Computed values

LAK on r2SCAN geometries predicts that β-Ga2O3 (C2/m) with Nb on 8.33% of the Ga sites (3.2×10²¹ cm⁻³) (periodic array of neutral dopants, site beside 6 O, at the undoped r2SCAN lattice, site symmetry m, no spin-orbit coupling) (remark: not checked against measurements; dopant states pin the Fermi level, so the carrier count is an estimate) has a mean energy of the second-lowest majority-spin Nb d level in the conduction band (above the valence band edge) of 4.95 eV, a bottom of the second-lowest majority-spin Nb d level in the conduction band (above the valence band edge) of 4.83 eV, a top of the second-lowest majority-spin Nb d level in the conduction band (above the valence band edge) of 5.06 eV, a filling of the second-lowest majority-spin Nb d level in the conduction band of 0.0 % and a share on Nb of the second-lowest majority-spin Nb d level in the conduction band of 78 %.